First-principles data

formula; symmetry; theory; shear modulus [GPa]; Young's modulus [GPa]; Poisson ratio; density [g/cm³]; hydrostatic bulk modulus [GPa]; universal anisotropy index; measured
Cu2 Fe2 Ge4 O13; P2₁/m, no. 11; r2SCAN+U; 47.1; 121; 0.29; 4.87; 87.1; 0.74; -
TiIrP; Pnma; DFT (r2SCAN); 110; 287; 0.30; 10.8; 244; 0.17; -
B2 Ba1 Ir1 Rh1; I-4m2, no. 119; DFT (r2SCAN); 60.3; 151; 0.26; 8.55; 94.7; 2.4; -
CsU(PO4)2; C2/m; r2SCAN+U; 15.2; 37.5; 0.23; 4.18; 18.5; 1.7; -
Ga1 Mg3 Sr2; R-3m, no. 166; DFT (r2SCAN); 20.6; 50.6; 0.23; 3.08; 30.8; 0.25; -
Hf1 P4 Y3; Cmmm, no. 65; DFT (r2SCAN); 74.0; 180; 0.21; 5.53; 104; 0.47; -
Bi4 Ca1 Sc1 Y2; P2/m, no. 10; r2SCAN+rVV10; 24.6; 64.0; 0.30; 7.48; 54.1; 2.7; -
Sc5 Si6 Y5; Amm2, no. 38; DFT (r2SCAN); 65.4; 155; 0.19; 3.95; 81.7; 0.11; -
skutterudite SrRu₄Sb₁₂; -; DFT (r2SCAN); 52.4; 134; 0.28; 7.92; 101; 0.30; -
Mg4NiIr; P4/mmm; DFT (r2SCAN); 47.9; 117; 0.22; 5.79; 64.8; 1.9; -
Ca3 Ni2 Sr1; C2/m, no. 12; r2SCAN+rVV10; 13.5; 33.4; 0.24; 2.96; 20.8; 0.74; -
In1 N3 Sr3; P6₃/m, no. 176; DFT (r2SCAN); 42.1; 105; 0.24; 4.87; 67.7; 0.01; -
rock-salt TbAs; -; DFT (r2SCAN); 58.3; 142; 0.21; 7.82; 82.7; 0.53; -
C4 Cs1 K1 N4 Ni1; C2/c, no. 15; DFT (r2SCAN); 6.0; 15.8; 0.33; 2.60; 14.8; 4.1; -
Sr5ZnGa4; P4/mmm; DFT (r2SCAN); 22.8; 55.4; 0.22; 4.44; 32.4; 0.79; -
Y1 Zn4; Cmcm, no. 63; DFT (r2SCAN); 25.1; 68.7; 0.37; 6.59; 85.2; 5.0; -
Cl1 Eu1 O3 Ti1; C2/m, no. 12; DFT (r2SCAN); 41.1; 107; 0.31; 5.09; 89.1; 0.52; -
Al2 Ba3 N4; Pnna, no. 52; DFT (r2SCAN); 34.9; 91.9; 0.32; 5.44; 83.0; 0.98; density = 5.457 g/cm³ (orthorhombic, single crystal, calculated from lattice parameters)
LaPd; Cmcm; DFT (r2SCAN); 17.6; 48.6; 0.38; 7.95; 70.3; 0.57; -
TiFeRh6; P4/mmm; DFT (r2SCAN); 131; 335; 0.28; 10.9; 249; 0.62; -
Bi3 P1 Sr6; P2₁/c, no. 14; r2SCAN+rVV10; 13.6; 35.5; 0.30; 4.93; 29.2; 0.41; -
C₃H₅BrN₂O; P2₁/c, no. 14; r2SCAN+rVV10; 6.0; 15.9; 0.33; 2.09; 15.0; 2.9; -
Bi1 O4 V1; C2, no. 5; DFT (r2SCAN); 20.6; 47.6; 0.15; 5.80; 21.5; 3.2; "Bi1 O4 V1 (C2/c): bulk modulus = 150 GPa; Bi1 O4 V1 (pucherite, Pbcn): density = 6.57 g/cm³"
Pd1 Pt2 Si1; Cmcm, no. 63; DFT (r2SCAN); 41.4; 117; 0.41; 14.7; 215; 1.1; -
Cu2 Hf1 Se1 Te2; C2/m, no. 12; DFT (r2SCAN); 23.9; 60.7; 0.27; 7.31; 41.7; 0.50; -
F4 Fe1 Rb2; I4/mmm, no. 139; r2SCAN+U; 18.1; 47.7; 0.32; 4.13; 43.1; 1.0; -
Br3 K1 Mn1; Pnma, no. 62; r2SCAN+U+rVV10; 12.9; 33.0; 0.28; 3.95; 24.5; 0.49; density = 3.85 g/cm³ (NH4CdCl3 type, powder, 298 K, pycnometry)
Fe1 Mg2 O6 Ta1; P2₁/m, no. 11; r2SCAN+U; 95.4; 244; 0.28; 6.11; 183; 0.13; -
C34H32CoN6O6; P-1; r2SCAN+rVV10; 7.3; 19.2; 0.32; 1.54; 15.3; 4.9; -
Cd1 Mg2 Te3; Cc, no. 9; r2SCAN+rVV10; 13.2; 35.7; 0.35; 4.46; 39.8; 1.0; -
ZrTiMn4; R3m; DFT (r2SCAN); 82.8; 180; 0.09; 6.43; 72.3; 0.09; -
KGd2CuS4; Cmcm; DFT (r2SCAN); 32.8; 82.2; 0.25; 4.86; 55.3; 0.31; -